Relaxed structures from a DFT study of Ga on As's site at the As core of the Lomer edge dislocation in GaAs (F-43m)

They can include metastable forms and reference structures, such as a clean host or a free molecule. Learned potentials proposed many of the starting structures, and made any amorphous part.

The defect in the dipole's cell (As279Ga281), relaxed in r2SCAN:
560
Lattice="19.9079 -20.1493 -2.0116 19.9108 20.1493 1.9971 0 0 16.0337" pbc="T T T"
Ga 19.952 -18.016 -0.008
As 22.044 -16.579 -0.009
As 18.074 -16.526 -0.01
Ga 20.456 -12.288 0.012
Ga 24.437 -12.315 0.008
Ga 16.563 -12.154 -0.011
Ga 12.656 -11.973 -0.012
As 22.462 -10.861 0.025
As 26.493 -10.886 -0.006
As 18.566 -10.763 0
As 10.639 -10.669 -0.005
As 14.674 -10.67 -0.009
Ga 8.649 -6.678 -0.004
Ga 12.625 -6.673 -0.004
Ga 16.546 -6.542 0.002
Ga 20.355 -6.471 -0.025
Ga 24.331 -6.466 -0.011
Ga 28.444 -6.378 -0.01
Ga 32.57 -6.379 -0.011
As 10.633 -5.366 -0.007
As 6.74 -5.23 -0.005
As 14.527 -5.221 -0.011
As 18.363 -4.979 0.025
As 22.301 -4.991 0.031
As 26.33 -4.982 -0.01
As 34.687 -4.98 -0.013
As 30.51 -4.859 -0.01
Ga 9.404 -1.243 -0.005
Ga 11.839 -1.234 -0.003
Ga 1.542 -0.751 -0.002
Ga 5.556 -0.829 -0.002
Ga 15.67 -0.802 -0.005
Ga 19.688 -0.732 -0.003
Ga 23.722 -0.695 -0.006
Ga 37.322 -0.707 -0.015
Ga 27.813 -0.621 -0.009
Ga 33.229 -0.628 -0.013
As 19.554 -19.416 1.995
Ga 22.263 -15.162 2.001
Ga 18.294 -15.117 2
As 24.351 -13.763 2.009
As 20.328 -13.703 2.01
As 16.489 -13.528 1.996
Ga 22.437 -9.366 2.003
Ga 26.482 -9.392 1.997
Ga 30.513 -9.399 1.995
Ga 10.632 -9.329 2.002
Ga 14.648 -9.326 2
Ga 18.561 -9.337 1.995
As 8.619 -8.018 2.001
As 12.641 -8.015 2
As 16.596 -7.925 1.997
As 20.481 -7.865 2.015
As 24.449 -7.927 1.997
As 28.498 -7.876 1.995
Ga 10.63 -4.034 1.999
Ga 6.852 -3.869 2
Ga 14.404 -3.856 1.997
Ga 18.145 -3.582 2.009
Ga 22.134 -3.567 2.016
Ga 26.207 -3.521 1.995
Ga 34.825 -3.525 1.991
Ga 30.514 -3.364 1.993
As 8.801 -2.521 1.996
As 12.447 -2.513 1.996
As 5.125 -2.222 2.001
As 16.098 -2.179 2.008
As 20.047 -2.122 2.01
As 24.063 -2.094 2.01
As 36.99 -2.125 1.989
As 28.214 -2.025 1.994
As 32.822 -2.029 1.991
Ga 8.184 1.905 2.002
Ga 13.041 1.922 2
Ga 4.056 2.087 2.003
Ga 17.176 2.11 1.999
Ga 21.192 2.155 1.999
Ga 25.131 2.211 1.997
Ga 35.924 2.195 1.988
Ga 28.797 2.682 1.992
Ga 32.263 2.679 1.99
As 10.61 3.113 2.001
As 6.241 3.458 2.003
As 14.987 3.476 2
As 19.097 3.593 1.999
As 23.071 3.644 1.999
As 26.776 3.936 1.994
As 34.288 3.927 1.988
As 30.533 4.279 1.991
Ga 8.588 7.722 2.002
Ga 12.625 7.723 2
Ga 16.707 7.87 1.999
Ga 20.706 7.904 1.997
Ga 24.606 8.012 1.995
Ga 28.528 8.175 1.992
As 10.605 9.245 2.002
As 14.624 9.268 2
As 18.689 9.338 1.998
As 22.617 9.397 1.995
As 26.518 9.473 1.994
Ga 24.654 13.583 1.994
Ga 16.761 13.678 1.998
Ga 20.777 13.67 1.996
As 18.824 15.116 1.996
As 22.792 15.106 1.995
Ga 19.951 -18.019 4.001
As 22.045 -16.584 4.003
As 18.071 -16.53 4.002
Ga 20.444 -12.258 4.001
Ga 24.427 -12.292 4.003
Ga 16.556 -12.143 3.996
Ga 12.643 -11.977 4.002
As 26.502 -10.885 4.001
As 18.54 -10.756 3.987
As 22.452 -10.819 4.004
As 10.626 -10.673 4.004
As 14.65 -10.678 4
Ga 8.643 -6.676 4.005
Ga 12.613 -6.67 4.003
Ga 16.513 -6.553 4.001
Ga 20.371 -6.471 4.012
Ga 24.366 -6.467 4.002
Ga 28.457 -6.378 4
Ga 32.575 -6.379 3.997
As 10.626 -5.364 4.004
As 6.735 -5.229 4.004
As 14.515 -5.217 4.001
As 18.362 -5.018 3.998
As 22.315 -5.013 4.012
As 26.347 -4.973 4.002
As 34.69 -4.979 3.996
As 30.517 -4.856 3.998
Ga 9.403 -1.245 4.002
Ga 11.838 -1.237 4.002
Ga 1.542 -0.752 4.006
Ga 5.557 -0.831 4.006
Ga 15.666 -0.797 4.008
Ga 19.69 -0.722 4.008
Ga 23.73 -0.679 4.01
Ga 37.322 -0.708 3.993
Ga 27.816 -0.62 4
Ga 33.229 -0.627 3.995
As 7.753 0.521 4.005
As 13.47 0.544 4.005
As 3.679 0.683 4.007
As 17.55 0.712 4.005
As 21.587 0.762 4.007
As 25.628 0.831 4.007
As 35.427 0.808 3.992
As 29.284 1.343 3.996
As 31.771 1.342 3.995
Ga 10.61 4.641 4.005
Ga 6.407 4.895 4.013
Ga 14.826 4.918 4.003
Ga 18.885 5.017 4.002
Ga 22.855 5.061 4.001
Ga 26.688 5.31 3.998
Ga 34.38 5.301 3.991
Ga 30.538 5.582 3.994
As 8.574 6.215 4.007
As 12.645 6.219 4.005
As 16.792 6.418 4.003
As 20.817 6.483 4.002
As 24.674 6.636 3.999
As 28.529 6.841 3.997
As 32.551 6.842 3.991
Ga 14.636 10.757 4.004
Ga 18.688 10.783 4.002
Ga 22.617 10.79 4
Ga 26.525 10.817 3.999
As 16.676 12.219 4.003
As 20.674 12.247 4.001
As 24.572 12.214 3.998
As 12.622 12.274 4.005
Ga 19.012 16.547 4.001
Ga 22.986 16.518 4
As 21.096 17.992 3.999
As 19.553 -19.42 6.003
Ga 22.258 -15.153 6.002
Ga 18.293 -15.108 6.002
As 20.328 -13.686 6.001
As 24.344 -13.747 6.005
As 16.481 -13.527 5.997
Ga 18.54 -9.361 5.992
Ga 22.45 -9.372 6.008
Ga 26.488 -9.394 6.006
Ga 30.515 -9.4 6.003
Ga 10.627 -9.329 6.008
Ga 14.641 -9.329 6.004
As 8.615 -8.018 6.009
As 12.636 -8.014 6.006
As 16.589 -7.928 6.003
As 20.473 -7.897 6.001
As 24.455 -7.928 6.008
As 28.501 -7.875 6.005
Ga 10.625 -4.029 6.008
Ga 6.851 -3.869 6.008
Ga 14.397 -3.853 6.005
Ga 18.159 -3.612 6
Ga 22.129 -3.585 6.012
Ga 26.213 -3.518 6.007
Ga 34.826 -3.525 6
Ga 30.517 -3.363 6.003
As 8.797 -2.517 6.007
As 12.444 -2.509 6.007
As 5.124 -2.223 6.01
As 16.11 -2.194 6.004
As 20.047 -2.133 6.009
As 24.057 -2.105 6.01
As 36.99 -2.126 5.997
As 28.218 -2.022 6.006
As 32.823 -2.029 5.999
Ga 8.186 1.901 6.012
Ga 13.034 1.926 6.006
Ga 4.057 2.083 6.013
Ga 17.176 2.115 6.006
Ga 21.192 2.162 6.007
Ga 25.132 2.216 6.01
Ga 35.922 2.193 5.997
Ga 28.797 2.683 6
Ga 32.262 2.679 5.998
As 10.609 3.114 6.009
As 6.243 3.453 6.015
As 14.984 3.476 6.008
As 19.096 3.597 6.008
As 23.072 3.649 6.008
As 26.777 3.94 6.005
As 34.287 3.927 5.995
As 30.532 4.28 5.998
Ga 8.591 7.721 6.011
Ga 12.626 7.723 6.009
Ga 16.707 7.87 6.007
Ga 20.705 7.904 6.006
Ga 24.603 8.011 6.004
Ga 28.52 8.174 6.002
As 10.608 9.246 6.01
As 14.626 9.268 6.008
As 18.688 9.338 6.007
As 22.615 9.397 6.004
As 26.512 9.472 6.003
Ga 24.65 13.583 6.003
Ga 16.762 13.678 6.007
Ga 20.776 13.67 6.005
As 18.824 15.117 6.005
As 22.79 15.106 6.004
Ga 19.95 -18.019 8.005
As 22.045 -16.585 8.001
As 18.071 -16.531 8.001
Ga 20.442 -12.259 8.002
Ga 24.425 -12.29 8.009
Ga 16.55 -12.147 7.998
Ga 12.64 -11.978 8.009
As 26.5 -10.884 8.011
As 18.534 -10.763 7.991
As 22.449 -10.817 8.013
As 10.625 -10.672 8.011
As 14.647 -10.678 8.006
Ga 8.641 -6.676 8.013
Ga 12.61 -6.67 8.009
Ga 16.508 -6.553 8.005
Ga 20.363 -6.473 7.991
Ga 24.362 -6.469 8.016
Ga 28.454 -6.379 8.01
Ga 32.573 -6.379 8.006
As 10.623 -5.363 8.011
As 6.734 -5.228 8.013
As 14.512 -5.216 8.008
As 18.356 -5.018 8.003
As 22.31 -5.018 8.014
As 26.344 -4.975 8.012
As 34.688 -4.979 8.005
As 30.515 -4.857 8.007
Ga 9.403 -1.246 8.013
Ga 11.836 -1.236 8.012
Ga 1.542 -0.755 8.015
Ga 5.558 -0.834 8.015
Ga 15.661 -0.794 7.998
Ga 19.689 -0.724 8.008
Ga 23.722 -0.69 8.013
Ga 37.32 -0.709 8.001
Ga 27.813 -0.62 8.011
Ga 33.227 -0.629 8.004
As 7.753 0.519 8.015
As 13.467 0.547 8.007
As 3.68 0.678 8.015
As 17.548 0.711 8.008
As 21.585 0.76 8.01
As 25.62 0.824 8.014
As 35.424 0.805 8
As 29.28 1.345 8.006
As 31.768 1.34 8.002
Ga 10.609 4.64 8.014
Ga 6.401 4.903 8.016
Ga 14.825 4.918 8.012
Ga 18.883 5.017 8.012
Ga 22.853 5.061 8.013
Ga 26.685 5.311 8.01
Ga 34.377 5.301 7.998
Ga 30.532 5.578 8.005
As 8.574 6.216 8.015
As 12.645 6.219 8.014
As 16.791 6.418 8.012
As 20.815 6.483 8.011
As 24.67 6.636 8.009
As 28.524 6.84 8.007
As 32.543 6.836 8.002
Ga 14.637 10.757 8.013
Ga 18.687 10.783 8.011
Ga 22.615 10.79 8.009
Ga 26.523 10.817 8.007
As 16.676 12.219 8.012
As 20.673 12.248 8.009
As 24.57 12.215 8.007
As 12.623 12.274 8.013
Ga 19.012 16.546 8.009
Ga 22.985 16.517 8.008
As 21.095 17.991 8.007
As 19.553 -19.416 10.012
Ga 22.262 -15.164 10.003
Ga 18.292 -15.119 10.003
As 24.346 -13.757 10.005
As 20.329 -13.706 9.991
As 16.477 -13.542 9.992
Ga 22.43 -9.367 10.019
Ga 26.477 -9.392 10.016
Ga 30.51 -9.399 10.012
Ga 10.628 -9.329 10.014
Ga 14.643 -9.327 10.007
Ga 18.548 -9.348 9.978
As 8.616 -8.018 10.017
As 12.637 -8.014 10.014
As 16.59 -7.925 10.01
As 20.465 -7.873 9.986
As 24.442 -7.929 10.022
As 28.494 -7.876 10.014
Ga 10.625 -4.034 10.017
Ga 6.85 -3.87 10.019
Ga 14.398 -3.855 10.014
Ga 18.13 -3.573 9.984
Ga 22.113 -3.594 10.024
Ga 26.2 -3.525 10.021
Ga 34.823 -3.525 10.009
Ga 30.51 -3.366 10.013
As 8.797 -2.52 10.018
As 12.442 -2.513 10.017
As 5.124 -2.223 10.02
As 16.088 -2.173 9.998
As 20.043 -2.126 10.01
As 24.046 -2.113 10.019
As 36.988 -2.126 10.007
As 28.209 -2.027 10.016
As 32.819 -2.03 10.009
Ga 8.186 1.904 10.018
Ga 13.041 1.923 10.014
Ga 4.057 2.083 10.017
Ga 17.175 2.11 10.014
Ga 21.19 2.155 10.017
Ga 25.129 2.212 10.018
Ga 35.921 2.192 10.003
Ga 28.795 2.684 10.012
Ga 32.259 2.676 10.005
As 10.61 3.113 10.018
As 6.241 3.456 10.016
As 14.986 3.476 10.016
As 19.095 3.594 10.016
As 23.069 3.645 10.017
As 26.774 3.937 10.014
As 34.283 3.922 10
As 30.531 4.279 10.011
Ga 8.589 7.722 10.02
Ga 12.625 7.723 10.018
Ga 16.706 7.87 10.016
Ga 20.704 7.904 10.015
Ga 24.602 8.012 10.014
Ga 28.519 8.174 10.011
As 10.607 9.246 10.019
As 14.625 9.268 10.017
As 18.687 9.338 10.016
As 22.614 9.398 10.013
As 26.51 9.472 10.012
Ga 24.649 13.583 10.012
Ga 16.761 13.678 10.016
Ga 20.775 13.67 10.014
As 18.823 15.117 10.014
As 22.789 15.106 10.013
As 18.54 -10.804 11.948
Ga 19.951 -18.016 12.015
As 22.044 -16.578 12.014
As 18.073 -16.526 12.013
Ga 20.458 -12.293 11.99
Ga 24.424 -12.306 12.01
Ga 16.538 -12.177 11.997
Ga 12.65 -11.973 12.021
As 26.487 -10.884 12.019
As 22.448 -10.843 12.009
As 10.634 -10.669 12.02
As 14.667 -10.672 12.015
Ga 8.644 -6.679 12.023
Ga 12.614 -6.674 12.018
Ga 16.525 -6.541 12.007
Ga 20.259 -6.494 12.022
Ga 24.317 -6.475 12.035
Ga 28.436 -6.381 12.02
Ga 32.567 -6.38 12.015
As 10.626 -5.365 12.023
As 6.736 -5.23 12.024
As 14.512 -5.218 12.021
As 18.331 -4.96 11.974
As 22.258 -5.037 12.02
As 26.317 -4.986 12.025
As 34.684 -4.98 12.013
As 30.505 -4.86 12.017
Ga 9.403 -1.242 12.019
Ga 11.837 -1.234 12.018
Ga 1.541 -0.752 12.023
Ga 5.556 -0.829 12.023
Ga 15.669 -0.801 12.017
Ga 19.685 -0.734 12.021
Ga 23.719 -0.694 12.022
Ga 37.321 -0.707 12.01
Ga 27.811 -0.62 12.018
Ga 33.227 -0.628 12.012
As 7.751 0.523 12.022
As 13.472 0.544 12.018
As 3.678 0.684 12.024
As 17.551 0.709 12.018
As 21.581 0.754 12.02
As 25.618 0.821 12.021
As 35.425 0.808 12.009
As 29.281 1.342 12.015
As 31.769 1.341 12.012
Ga 10.609 4.64 12.023
Ga 6.403 4.899 12.021
Ga 14.825 4.917 12.021
Ga 18.883 5.015 12.02
Ga 22.853 5.06 12.02
Ga 26.686 5.311 12.018
Ga 34.371 5.292 12.003
Ga 30.535 5.581 12.015
As 8.572 6.216 12.024
As 12.645 6.219 12.022
As 16.792 6.417 12.021
As 20.815 6.482 12.02
As 24.671 6.635 12.018
As 28.526 6.841 12.016
As 32.548 6.84 12.013
Ga 14.634 10.758 12.021
Ga 18.686 10.783 12.02
Ga 22.615 10.79 12.017
Ga 26.523 10.817 12.015
As 16.674 12.219 12.02
As 20.672 12.248 12.018
As 24.57 12.215 12.016
As 12.62 12.274 12.022
Ga 19.011 16.547 12.018
Ga 22.985 16.517 12.017
As 21.094 17.991 12.017
As 19.554 -19.415 14.02
Ga 22.258 -15.155 14.02
Ga 18.299 -15.113 14.018
As 24.343 -13.75 14.022
As 20.329 -13.686 14.019
As 16.489 -13.528 14.017
Ga 18.579 -9.493 13.961
Ga 26.43 -9.391 14.026
Ga 30.496 -9.401 14.02
Ga 10.66 -9.33 14.024
Ga 14.713 -9.327 14.019
As 8.639 -8.02 14.026
As 12.687 -8.012 14.024
As 24.34 -7.955 14.03
As 16.709 -7.906 14.019
As 28.467 -7.88 14.023
Ga 20.457 -7.778 14.027
Ga 10.63 -4.033 14.025
Ga 6.853 -3.867 14.027
Ga 14.397 -3.854 14.023
Ga 18.148 -3.61 14.025
Ga 22.111 -3.607 14.029
Ga 26.2 -3.521 14.023
Ga 34.824 -3.525 14.017
Ga 30.511 -3.366 14.02
As 8.801 -2.519 14.024
As 12.444 -2.507 14.024
As 5.126 -2.221 14.027
As 16.102 -2.188 14.022
As 20.041 -2.134 14.026
As 24.04 -2.118 14.023
As 36.989 -2.125 14.014
As 28.209 -2.027 14.021
As 32.819 -2.029 14.017
Ga 8.184 1.905 14.027
Ga 13.04 1.921 14.024
Ga 4.055 2.088 14.028
Ga 17.176 2.109 14.024
Ga 21.191 2.154 14.024
Ga 25.129 2.212 14.023
Ga 35.923 2.194 14.012
Ga 28.796 2.682 14.019
Ga 32.262 2.678 14.016
As 10.61 3.113 14.026
As 6.24 3.459 14.027
As 14.987 3.475 14.025
As 19.096 3.593 14.024
As 23.069 3.644 14.024
As 26.775 3.936 14.02
As 34.286 3.926 14.013
As 30.532 4.278 14.018
Ga 8.584 7.723 14.03
Ga 12.623 7.723 14.027
Ga 16.706 7.87 14.025
Ga 20.705 7.904 14.023
Ga 24.604 8.011 14.022
Ga 28.525 8.175 14.02
As 10.602 9.245 14.027
As 14.623 9.268 14.025
As 18.688 9.338 14.024
As 22.616 9.397 14.021
As 26.515 9.473 14.02
Ga 24.651 13.582 14.021
Ga 16.759 13.678 14.024
Ga 20.775 13.67 14.023
As 18.822 15.116 14.023
As 22.79 15.106 14.022
Ga 22.28 -9.458 14.051
As 7.752 0.522 16.03
As 13.474 0.544 16.028
As 3.678 0.684 16.032
As 17.551 0.709 16.029
As 21.584 0.755 16.029
As 25.619 0.821 16.026
As 35.427 0.809 16.017
As 29.283 1.342 16.022
As 31.771 1.341 16.02
Ga 10.609 4.639 16.031
Ga 6.4 4.901 16.032
Ga 14.826 4.917 16.029
Ga 18.884 5.015 16.028
Ga 22.855 5.059 16.027
Ga 26.688 5.31 16.024
Ga 34.381 5.298 16.018
Ga 30.537 5.579 16.021
As 8.572 6.215 16.032
As 12.644 6.218 16.03
As 16.792 6.417 16.029
As 20.816 6.481 16.028
As 24.673 6.634 16.025
As 28.528 6.84 16.023
As 32.551 6.838 16.019
Ga 14.63 10.757 16.029
Ga 18.687 10.783 16.028
Ga 22.621 10.79 16.025
Ga 26.537 10.817 16.024
As 16.672 12.218 16.028
As 20.676 12.247 16.026
As 24.58 12.213 16.024
As 12.611 12.273 16.03
Ga 19.011 16.548 16.026
Ga 22.986 16.518 16.025
As 21.095 17.993 16.025
